Simulation summary

Task: estimate the r²SCAN+rVV10 result for AuGaTiS4 (P21/c).
Answer: D_calc 4.77 g/cm^3, E_hull (compound itself excluded from the hull) 25 meV atom⁻¹, E_coh per atom 4.37 eV/atom and DOS at the Fermi level 0.09 per eV per atom

Task: estimate the r²SCAN+rVV10 result for ZnCr2ZrSe6 (Cm, #8).
Answer: D_calc 5.50 g/cm^3, E_hull (compound itself excluded from the hull) 17 meV atom⁻¹ and E_coh per atom 4.20 eV/atom

Q: What does r2SCAN meta-GGA give for NaNb6Se8 (P-3)?
A: The D_calc is 6.53 g/cm^3, the E_hull (compound itself excluded from the hull) is 11 meV atom⁻¹, the E_coh per atom is 5.03 eV/atom and the DOS at the Fermi level is 0.16 per eV per atom.

Q: What does r2SCAN meta-GGA give for Sc4Fe2NiBe (R-3m, #166)?
A: The D_calc is 4.51 g/cm^3, the E_hull (compound itself excluded from the hull) is 88 meV atom⁻¹, the E_coh per atom is 4.37 eV/atom and the DOS at the Fermi level is 0.61 per eV per atom.

Q: What does r2SCAN meta-GGA give for Au2Al3Si5 (P2/c, #13)?
A: The D_calc is 5.28 g/cm^3, the E_hull (compound itself excluded from the hull) is 73 meV atom⁻¹, the E_coh per atom is 4.25 eV/atom and the DOS at the Fermi level is 0.16 per eV per atom.

Q: What does r²SCAN+U give for LaCoInO5 (P2_1/c, #14)?
A: The D_calc is 6.75 g/cm^3 and the E_hull (compound itself excluded from the hull) is 83 meV atom⁻¹.

Task: estimate the r²SCAN+rVV10 result for Ti2Ni3Bi3 (P-1, #2).
Answer: D_calc 9.42 g/cm^3, E_hull (compound itself excluded from the hull) 56 meV atom⁻¹, E_coh per atom 4.28 eV/atom and DOS at the Fermi level 0.59 per eV per atom

Q: What does r²SCAN+rVV10 give for Y3SnB (Pm-3m, #221)?
A: The D_calc is 5.25 g/cm^3, the E_hull (compound itself excluded from the hull) is 62 meV atom⁻¹, the E_coh per atom is 5.17 eV/atom and the DOS at the Fermi level is 0.26 per eV per atom.

Q: What does r2SCAN meta-GGA give for ZnAlN (Pm, #6)?
A: The D_calc is 4.88 g/cm^3, the E_hull (compound itself excluded from the hull) is 49 meV atom⁻¹, the E_coh per atom is 4.32 eV/atom and the DOS at the Fermi level is 0.09 per eV per atom.

Q: What does r2SCAN meta-GGA give for Co2Pd3ZnAl3 (I4mm, #107)?
A: The D_calc is 8.07 g/cm^3, the E_hull (compound itself excluded from the hull) is 51 meV atom⁻¹, the E_coh per atom is 4.39 eV/atom and the DOS at the Fermi level is 0.50 per eV per atom.

Task: estimate the r²SCAN+U result for NiRuTaO6 (Cmmm, #65).
Answer: D_calc 7.37 g/cm^3 and E_hull (compound itself excluded from the hull) 20 meV atom⁻¹

Task: estimate the r²SCAN+U result for Sr2YMnO5 (Pnma, #62).
Answer: D_calc 5.30 g/cm^3 and E_hull (compound itself excluded from the hull) 114 meV atom⁻¹

Q: What does r2SCAN meta-GGA give for Ta5C3 (P63/mmc)?
A: The D_calc is 14.73 g/cm^3, the E_hull (compound itself excluded from the hull) is 175 meV atom⁻¹, the E_coh per atom is 8.36 eV/atom and the DOS at the Fermi level is 0.57 per eV per atom.

Q: What does r²SCAN+rVV10 give for Bi3SbTe6 (Pm, #6)?
A: The D_calc is 7.28 g/cm^3, the E_hull (compound itself excluded from the hull) is -1 meV atom⁻¹ and the E_coh per atom is 2.78 eV/atom.

Task: estimate the r2SCAN meta-GGA result for TaSn (R-3m).
Answer: D_calc 12.15 g/cm^3, E_hull (compound itself excluded from the hull) 60 meV atom⁻¹, E_coh per atom 5.61 eV/atom and DOS at the Fermi level 0.44 per eV per atom

Q: What does r²SCAN+rVV10 give for Y2ZrGeTe6 (C2/m)?
A: The D_calc is 5.67 g/cm^3, the E_hull (compound itself excluded from the hull) is 76 meV atom⁻¹ and the E_coh per atom is 4.48 eV/atom.

Q: What does r2SCAN meta-GGA give for BaNiAlSi2 (P-6m2)?
A: The D_calc is 4.63 g/cm^3, the E_hull (compound itself excluded from the hull) is 18 meV atom⁻¹, the E_coh per atom is 4.45 eV/atom and the DOS at the Fermi level is 0.36 per eV per atom.

Task: estimate the r2SCAN meta-GGA result for Ag5Au3Si2 (Cmcm, #63) (NM calculation).
Answer: D_calc 10.88 g/cm^3, E_coh per atom 3.43 eV/atom and DOS at the Fermi level 0.194 per eV per atom

Task: estimate the r2SCAN meta-GGA result for HfTiCrMn3 (R3m).
Answer: D_calc 8.30 g/cm^3, E_hull (compound itself excluded from the hull) 8 meV atom⁻¹, E_coh per atom 4.17 eV/atom and DOS at the Fermi level 0.47 per eV per atom

Q: What does r2SCAN meta-GGA give for KSr5Ru3Ta2O18 (R3, #146)?
A: The D_calc is 6.24 g/cm^3, the E_coh per atom is 5.77 eV/atom and the DOS at the Fermi level is 0.175 per eV per atom.

Q: What does r2SCAN meta-GGA give for YAg3PdO4 (R3)?
A: The D_calc is 6.87 g/cm^3, the E_hull (compound itself excluded from the hull) is 96 meV atom⁻¹ and the E_coh per atom is 4.38 eV/atom.

Q: What does r²SCAN+rVV10 give for PtHf2S5 (C2/m, #12)?
A: The D_calc is 6.67 g/cm^3, the E_hull (compound itself excluded from the hull) is 34 meV atom⁻¹ and the E_coh per atom is 5.81 eV/atom.

Q: What does r²SCAN+rVV10 give for Bi2Ge2S5 (Pnma, #62)?
A: The D_calc is 5.72 g/cm^3, the E_hull (compound itself excluded from the hull) is 54 meV atom⁻¹ and the E_coh per atom is 3.51 eV/atom.

Q: What does r²SCAN+rVV10 give for ZnBeSe2 (P4_12_12, #92)?
A: The D_calc is 4.71 g/cm^3, the E_hull (compound itself excluded from the hull) is 73 meV atom⁻¹ and the E_coh per atom is 3.56 eV/atom.